Calculations on Rb3LaPm2O6 (C2/m, No. 12) with r2SCAN yield a nearest-neighbour bond length d(Pm–O) of 2.40 angstrom, a nearest-neighbour bond length d(La–O) of 2.46 angstrom and a nearest-neighbour bond length d(Rb–O) of 2.93 angstrom.

Calculations on Mn7Co (Im-3m, No. 229) with r2SCAN yield a nearest-neighbour bond length d(Mn–Co) of 2.62 angstrom and a shortest Mn–Mn bond length of 2.62 angstrom.

With r2SCAN, we obtain for Sc11Pd4Al9 (Cmmm, No. 65) a nearest-neighbour bond length d(Sc–Pd) of 2.66 angstrom, a shortest Al–Al bond length of 2.78 angstrom, a nearest-neighbour bond length d(Pd–Al) of 2.79 angstrom and a nearest-neighbour bond length d(Sc–Al) of 2.93 angstrom.

Calculations on Cs2RhBr4F2 (I4/mmm, No. 139) with r2SCAN+rVV10 yield a nearest-neighbour bond length d(Rh–F) of 1.92 angstrom, a nearest-neighbour bond length d(Rh–Br) of 2.48 angstrom and a nearest-neighbour bond length d(Cs–Br) of 3.66 angstrom.